Calculated properties

compound	space group	system	measured	functional	result
Ti2WHfC4	Pmmm, no. 47	-	-	PET-OMat-S (machine-learned potential)	lowest optical-branch frequency at the BZ center (negative for an imaginary mode) 107.6 cm-1
VTiC	Cmmm, no. 65	-	-	PET-MAD-S 1.6 (machine-learned potential)	lowest optical-branch frequency at the BZ center (negative for an imaginary mode) -126.3 cm-1
HgCdMgS3	Imm2, no. 44	-	-	PET-MAD-S 1.6 (machine-learned potential)	lowest optical-branch frequency at the BZ center (negative for an imaginary mode) 32.82 cm-1; orientation-averaged phonon thermal conductivity at 300 K 1.996 W/mK; direction-averaged lattice contribution to the thermal conductivity at 300 K with every element isotopically pure 2.051 W/mK
CuAgRhTa	F-43m, no. 216	-	-	HISS	lowest optical-branch frequency at the BZ center (negative for an imaginary mode) 122.7 cm-1
CaLiBN2	I-4m2, no. 119	-	-	PET-MAD-S 1.6 (machine-learned potential)	lowest optical-branch frequency at the BZ center (negative for an imaginary mode) 91.79 cm-1
Ba2GeAl	R3m, no. 160	-	-	HSE	lowest optical-branch frequency at the BZ center (negative for an imaginary mode) 62.02 cm-1
Rh4Nb4SbAs3	P-43m, no. 215	-	-	r²SCAN	lowest optical-branch frequency at the BZ center (negative for an imaginary mode) 20.36 cm-1
AuCdAlS3	Cm	-	-	HSE	lowest optical-branch frequency at the BZ center (negative for an imaginary mode) -28.70 cm-1
Al2PtMo	P4/mmm, no. 123	-3% biaxial strain in the (001) plane	-	HSE	lowest optical-branch frequency at the BZ center (negative for an imaginary mode) 87.23 cm-1
ordered Hf0.75Zr0.25	Pmm2, no. 25	-	-	PET-OMAD-S (machine-learned potential)	lowest optical-branch frequency at the BZ center (negative for an imaginary mode) 64.73 cm-1
GaIrSc	P-6m2, no. 187	-	-	HSE	lowest optical-branch frequency at the BZ center (negative for an imaginary mode) 99.70 cm-1
SrO	P63/mmc	-	SrO (Fm-3m): thermal conductivity 10 W/(m K) (ceramic, 298 K)	r²SCAN	lowest optical-branch frequency at the BZ center (negative for an imaginary mode) 125.9 cm-1; κ_L perpendicular to c at 300 K 17.97 W/mK
ZnAu2Ge	Fm-3m, no. 225	-	-	rev-vdW-DF2	lowest optical-branch frequency at the BZ center (negative for an imaginary mode) 65.33 cm-1
AlZn2Ti3	Cmmm, no. 65	-	-	r²SCAN	lowest optical-branch frequency at the BZ center (negative for an imaginary mode) 130.5 cm-1
ordered In0.25Ga0.75P	Pm, no. 6	at 3 GPa	-	GFN1-xTB (tight binding)	lowest optical-branch frequency at the BZ center (negative for an imaginary mode) 46.87 cm-1
CdMgTe2	Pmm2	-	-	MACE-MPA-0 (machine-learned potential)	lowest optical-branch frequency at the BZ center (negative for an imaginary mode) 25.93 cm-1
ZnSe	P6_3mc, no. 186	on the lattice of ZnS	unstrained ZnSe (F-43m): electronic permittivity 5.7, refractive index 2.66 (wavelength given as 500-600 nm)	r²SCAN	lowest optical-branch frequency at the BZ center (negative for an imaginary mode) 19.08 cm-1; average electronic part of the relative permittivity 6.336; zero-frequency electronic refractive index (directional average) 2.517; refractive index difference n_e − n_o 0.005
Zn2Si2PAs3	C2, no. 5	+3% biaxial strain in the (001) plane	-	r2SCAN+D4	lowest optical-branch frequency at the BZ center (negative for an imaginary mode) 88.67 cm-1; average electronic part of the relative permittivity 10.88; zero-frequency electronic refractive index (directional average) 3.299
In2AuPd	P4/mmm, no. 123	at 5 GPa	-	r²SCAN	lowest optical-branch frequency at the BZ center (negative for an imaginary mode) 63.23 cm-1
ZnHg2BeTe4	R3m, no. 160	+2.4% biaxial strain in the (10-10) plane	-	MACE-MPA-0 (machine-learned potential)	lowest optical-branch frequency at the BZ center (negative for an imaginary mode) 21.50 cm-1
Ag2SrBaP2	P-3m1, no. 164	-	-	PET-OMAD-S (machine-learned potential)	lowest optical-branch frequency at the BZ center (negative for an imaginary mode) 76.29 cm-1
famatinite (Cu3SbS4)	-	+2% uniaxial strain along [100], other dimensions held	-	GGA-PBEsol	lowest optical-branch frequency at the BZ center (negative for an imaginary mode) 76.20 cm-1
Ga2NP	P3m1, no. 156	-	-	PET-OMat-S+D3(BJ) (machine-learned potential)	lowest optical-branch frequency at the BZ center (negative for an imaginary mode) 59.33 cm-1
Mg3Hf4Zr2	P-1	at 2 GPa	-	PET-MAD-S 1.6 (machine-learned potential)	lowest optical-branch frequency at the BZ center (negative for an imaginary mode) 75.06 cm-1